{"compound": "N/Ti-terminated TiN(100) with adsorbed Ti(NH)I3", "method": "rev-vdW-DF2", "N-H bond length within the adsorbate [Å]": 1.02}